First-principles data

At the DFT-r2SCAN level, Pt on Zr's site in ZrB2 (P6/mmm) (remark: not checked against measurements; may not be converged with the cell's size) shows a dissolution energy of Pt with elemental bulk Pt and Zr as reference states of 5.56 eV.
At the PBE0-D3(BJ) on r2SCAN+rVV10 geometries level, the reaction Ta-N + HBr → Ta-Br + H-N of one molecule with one Ta-N bond in amorphous Ta3N5 (at one 1.93 Å bond picked for a low transition state, with the attacked Ta bonded to 6 N, and the leaving N to 2 Ta at an angle of 145° to the bond) (remark: a learned potential made the glass) shows a theoretical zone-center band gap of the bare supercell before adding the molecule of 3.08 eV.
At the r2SCAN+rVV10 level, the Mo(110)/w-Al₀.₆₇Sc₀.₃₃N(0001)/Mo(110) capacitor in short circuit (8 cation planes thick, ordered alloy with zigzag chains of the rarer cation, bcc Mo strained to fit the film, single domain, with 1/3 O added for each outermost cation at its top interface, polarized toward the top interface) (remark: the same calculation in HSE06 missed its lab check; an interface reacted) shows an electron Schottky barrier height with polarization pointing away from the interface of 0.98 eV, an n-type SBH (polarization into the interface) of 1.25 eV, an E_F − E_V at the interface that the polarisation points away from of 2.33 eV and a hole Schottky barrier height with polarization pointing toward the interface of 2.06 eV.
At the PBEsol ΔSCF on r2SCAN+rVV10 geometries level, an F atom (bonded to C, and to Mo of the surface) of intact adsorbed CF2 on p(2×1)-O/Mo(110) (0.5 ML, threefold hollow) (coverage 0.89 per nm²) (remark: not checked against measurements) shows a BE(F 1s) + Φ(adsorbate-free surface) − BE(F 1s, F bonded to C in CF₂ gas) of -4.90 eV.